First-principles data

With hybrid DFT (HSE06), we obtain for NaAuIn2 (Cmcm) (r2SCAN structure, axes a < c < b) a ⟨vF⟩ of 9.54 ×10⁵ m/s. With B2GP-PLYP-D3(BJ)//ωB97X-D3(BJ), we obtain for the unimolecular decomposition of SnF(NH2)2(g) to Sn(NH2)2(g) and F(g) (remark: not checked against measurements) a bond dissociation energy (BDE) at 0 K of 3.05 eV. Calculations on the reaction O2* → 2 O* on Ru(0001) precovered with 1.3 chd per nm² (1.59 nm² cell, chd: 1,3-cyclohexadiene) with harmonic transition-state theory on r²SCAN+rVV10//rev-vdW-DF2 (remark: the same calculation in rev-vdW-DF2 missed its lab check on clean surfaces' barriers; the search may have missed a lower arrangement of the layer; any barrier to entering the layer is left out; the saddle is mainly another motion than the bond's breaking) yield a log10 γ (reaction probability per gas-phase collision with the surface, no blocking by the layer, 300 °C) of 0.0. Calculations on the GeBrI + Br⁺ + 2e⁻ channel in the electron ionization of gas-phase GeBr2I with PBE0-D3(BJ)//ωB97X-D3(BJ) (remark: not checked against measurements) yield a 0 K thermochemical threshold energy of 13.46 eV. Calculations on interstitial As in alpha-SnO (P4/nmm) with DD-RSH-CAM (remark: an unsure finite-size correction; a lower state may be missing; the host's gap may be too wide; this method missed its lab check) yield a (0/-1) acceptor level above the valence band of 0.15 eV and a (0/-1) acceptor level below the conduction band of 0.35 eV. Calculations on an O atom (bonded to 4 In; 3.19 Å from the defect) at interstitial H (charge -1; as a hydroxyl; nearest metals In at 2.6 Å, Zn at 2.6 Å, In at 2.6 Å, Zn at 2.7 Å and In at 2.9 Å) in a-InZnO (In:Zn = 1:1) with LAK on r²SCAN geometries (remark: such values missed their lab check; a learned potential made the glass; it may ionize in a larger cell; metals trap two of the electrons, and in HSE06 such forms are almost never as stable as charge +1) yield a ¹⁷O QCC (C_Q) of -2.43 MHz. Calculations on a free-standing (-111) slab of monoclinic (P21/c) ZrO2 with 5 cation layers (NH-for-O exchange at a coverage of 2 per 44 Å² on each surface) with r²SCAN on r²SCAN+rVV10 geometries (remark: not checked against measurements; sensitive to the arrangement of H) yield an absolute value of the vacuum-level discontinuity across the film of 0.00 eV. With HSE06 on r²SCAN geometries, we obtain for shear displacement of 1/2[1-10] across the (111) slip plane in cubic boron arsenide (F-43m, no. 216) (shuffle plane, p-type with a carrier density of 2×10²⁰ cm⁻³) (remark: not checked against measurements) an unstable stacking-fault energy, also relaxed sideways of 3145 mJ/m².